Computed values

Formula  Symmetry  Functional  Average atomic basin volume of barium from Bader analysis [Å³]  Average atomic basin volume of niobium from Bader analysis [Å³]  Average atomic basin volume of fluorine from Bader analysis [Å³]
BaNbF7  Pa-3  DFT (r2SCAN)  22.8  8.4  12.9